{"compound": "ZnCuAs", "space_group": "Cmc2₁, #36", "system": "substitutional sulfur on the arsenic site (S_As), substitution level 1/8", "method": "r²SCAN", "lattice parameter a [Å]": 4.126, "b-axis length [Å]": 7.138, "length of lattice vector c [Å]": 7.157, "mean distance between the dopant and its 7 nearest neighbours [Å]": 2.597, "relative change in mean atomic volume [%]": -0.956}
{"compound": "VO₂(100) slab", "space_group": "I4/m, #87", "system": "slab thickness = 15.0 Å", "method": "HSE03", "remark": "doubtful", "electron affinity χ [eV]": 6.21}